Calculated properties

We ran r²SCAN on HSE06 geometries on Pt on Si's site in 3C-SiC [F-43m] (3C polytype, charge -1, spin 3/2, about Td symmetry, nucleus: Pt with 4 C at 2.07 Å, part of the defect and with the most spin) (remark: transition-metal guests' couplings missed their lab check; much of the isotropic part may be the PAW potential's error; the orbital term is left out, and may be large; in a test radical the isotropic part was over 25% off the all-electron value) and found that its average of the three principal values of the ¹⁹⁵Pt hyperfine tensor is -402 MHz.
We ran r²SCAN on HSE06 geometries on the Sb–Pt complex ($\mathrm{Sb_{Si}}$–$\mathrm{Pt_{Si}}$) in diamond cubic Si (charge 0, spin 1/2, about Cs symmetry, nucleus: Pt with 3 Si at 2.30 to 2.33 Å and 1 Sb at 2.55 Å, part of the defect and with the most spin) (remark: transition-metal guests' couplings missed their lab check; much of the isotropic part may be the PAW potential's error; the orbital term is left out, and may be large; in a test radical the isotropic part was over 25% off the all-electron value) and found that its average of the three principal values of the ¹⁹⁵Pt hyperfine tensor is -374 MHz.